HSE predicts that TiRuSi (space group No. 62) (r2SCAN structure, axes b < a < c) (remark: its Fermi surface is small, so slight doping could change this greatly) has a Fermi velocity averaged over the Fermi surface of 2.43 ×10⁵ m/s. r2SCAN+rVV10 gives monoclinic P21/c ZrO2 with 18.8% cation-site Al doping and 4.69% of O sites vacant for charge compensation (stress-free, one quasi-random Zr26Al6O61 cell) a mean q_B(Al) of 2.59 e, a mean q_B(Zr) of 2.68 e and a mean q_B(O) of -1.40 e. r2SCAN+rVV10 gives the ligand transfer O* + BF3 → O-BF2* + F*, which hands F to a top Mo atom (originally bonded to 6 O) on bare α-MoO3(010) (1.29 nm² cell) (remark: not checked against measurements; a structure isn't fully relaxed; no saddle was found; the slab may be too thin) an E_a from the adsorbed state of 0.79 eV and a highest overall barrier between any state and a later state on the energy profile of 0.79 eV. PBEsol on r2SCAN+rVV10 geometries predicts that anatase TiO2 with 1 Ti replaced by Zn plus 1 Zn interstitial per 8 f.u. (lowest arrangement found, stress-free, space group P1, the ideal anatase cell's axes a ≤ b) (remark: not checked against measurements) has an average Born effective charge of O along the a axis of -3.00 e, an average Z*_bb(O) of -2.86 e and a mean O Born charge Z* parallel to the c axis of -2.70 e.